Crystal  System  Theory  Nearest surface Ir distance from adsorbate H [Å]
hydrogen adatom on the Ir(211) surface precovered with 2.2 hfac per nm²  1.82 nm² cell, hfac: hexafluoroacetylacetonate  rev-vdW-DF2  1.75